Calculated properties

Q: What does rev-vdW-DF2 with HSE06 band edges give for a Cr$_{In}$ center in InN (atoms exchanged with reservoirs of the pure elements) (remark: an unsure finite-size correction; not checked against measurements)?
A: The defect formation energy with E$_F$ halfway between the VBM and CBM is -2.40 eV and the preferred defect charge q with the electron chemical potential at mid-gap is 3 e.

Q: What does HSE06 on r2SCAN geometries give for a Zn atom (neighbours O at 1.88, 1.96, 2.03 and 2.06 Å; nearest metal Zn at 2.80 Å; 2.29 Å from the defect) at an O vacancy (charge +1; the missing O was bonded to 1 Ga and 3 Zn; nearest metals Zn at 1.8 Å, Zn at 2.1 Å, Zn at 2.3 Å, Ga at 2.7 Å and Zn at 2.9 Å) in In-Ga-Zn oxide (amorphous, 1:3:6 metal atomic ratio) (remark: a learned potential made the glass; this form is never the stable one in HSE06)?
A: The N$_s$↑ − N$_s$↓ in the atom's PAW sphere is -0.001 electrons, the α minus β p-electron population in the atom's PAW sphere is -0.001 electrons and the d-orbital spin population in the atom's PAW sphere is 0.003 electrons.

Q: What does rev-vdW-DF2 give for AlH3(N(CH3)3) adsorbed on Al/Ni-terminated NiAl(110) precovered with 1.8 (Cp) per nm² (A = 1.64 nm²) (remark: this method missed its lab check on clean surfaces; the clean surface's cell may differ in width)?
A: The weakening of adsorption relative to the clean surface (positive if weaker) is 0.09 eV.

Task: estimate the PBEsol ΔSCF on r2SCAN+rVV10 geometries result for a surface O atom (bonded to 2 Ru, and to C of the adsorbate; 0.6 Å above the adsorbate-free surface's top heavy atom) beside intact adsorbed benzaldehyde on O(2×2)/Ru(0001) surface with hcp-site O at 1/4 ML coverage (surface coverage 0.99 nm⁻²) (remark: its lab check passed, but had no case like this; a bond of the surface opens).
Answer: O 1s core-level binding energy relative to E$_F$ (calibrated against one experimental peak) 530.75 eV